| formula | space group | method | 400–700 nm absorption cross section per volume of a sphere in water in the small-particle limit [μm²/μm³] | 700–1350 nm absorption cross section per volume of a sphere in water in the small-particle limit [μm²/μm³] |
|---|---|---|---|---|
| SrZnIn2 | Cmcm, orthorhombic | r2SCAN | 11 | 4.9 |
| NiAs-type NiTe | - | r2SCAN | 26 | 4.2 |
| CaRhCu | Imma, orthorhombic | r2SCAN | 19 | 4.4 |
| Ti3Ir | Fm-3m, cubic | r2SCAN | 13 | 4.0 |
| Sr2RhSn8 | P4/mmm, tetragonal | r2SCAN | 13 | 2.6 |
| MgAg4In | C2/m, monoclinic | r2SCAN | 18 | 2.2 |
| PtCu2Zn | Pmmn | r2SCAN | 21 | 4.5 |
| Ba2Pt2GaSn3 | Cm, monoclinic | r2SCAN | 18 | 8.2 |
| SrY6Te8 | Fm-3m, cubic | r2SCAN+rVV10 | 7.9 | 23 |
| ZrCoP | P21/m, monoclinic | r2SCAN | 12 | 3.4 |
| DyRh2B2C | I4/mmm, tetragonal | r2SCAN | 16 | 6.6 |
| half-Heusler MgAuSn | F-43m, cubic | r2SCAN | 21 | 4.6 |
| Sc2MoAg | P4/mmm, tetragonal | r2SCAN | 17 | 6.5 |
| SrIr2As2 | I4/mmm, tetragonal | r2SCAN | 16 | 8.5 |
| Y4NSe2S | P2/m, monoclinic | r2SCAN | 29 | 8.7 |
| La3Sc2Ga4 | C2/m, monoclinic | r2SCAN | 19 | 5.2 |
| BaSrBiO4 | I4mm, tetragonal | r2SCAN | 3.0 | 24 |
| Fe5Al4 | I4/mmm, tetragonal | r2SCAN | 15 | 5.7 |
| Sc3Mg2Ga4 | C2/m, monoclinic | r2SCAN | 14 | 5.6 |
| Y3Pt4In7 | C2/m, monoclinic | r2SCAN | 20 | 4.4 |
| La2PtCuAu | P21/m, monoclinic | r2SCAN | 20 | 6.3 |
| Sc2PtP | Amm2, orthorhombic | r2SCAN | 11 | 6.4 |
| Sc6Mg5Ag | Cmmm, orthorhombic | r2SCAN | 26 | 7.0 |
| Zr4SnGe | P4/mcc | r2SCAN | 15 | 5.2 |